Simulation summary

Si occupying a single Zr vacancy 4.6 Å below the ZrSi2(021) surface with Si termination, axes c < a < b | rev-vdW-DF2 (remark: this method missed its lab check on pure metals; metastable, as a structure with a displaced host atom lies lower) | substitution energy E_sub (Si on the Zr site, elemental solid reference states): 4.60 eV
Cu_Mo defect 0.6 Å beneath the Si-terminated (110) surface of Mo3Si | rev-vdW-DF2 (remark: this method missed its lab check on pure metals) | substitution energy E_sub (Cu on the Mo site, elemental solid reference states): 0.81 eV | segregation energy ΔE_seg referenced to a like site 4.1 Å beneath the surface (negative values favour this site): -0.92 eV
substitutional B at the Cu site 1.0 Å below the Al-terminated θ-CuAl2(001) surface | RPBE on rescaled rev-vdW-DF2 geometries (remark: the same calculation in rev-vdW-DF2 missed its lab check on pure metals) | B-on-Cu defect formation energy E_f (chemical potentials: gas-phase BH3 − 3/2 H2 for B, elemental solid for Cu): 0.29 eV | segregation energy ΔE_seg referenced to a like site 3.5 Å beneath the surface (negative values favour this site): -0.40 eV
substitutional N at a lattice site 3.9 Å below the stepped Ru(10-15) surface, N displaced from the lattice site after relaxation | RPBE on rescaled rev-vdW-DF2 geometries (remark: the same calculation in rev-vdW-DF2 missed its lab check on pure metals) | N-on-Ru defect formation energy E_f (chemical potentials: gas-phase NH3 − 3/2 H2 for N, elemental solid for Ru): 3.87 eV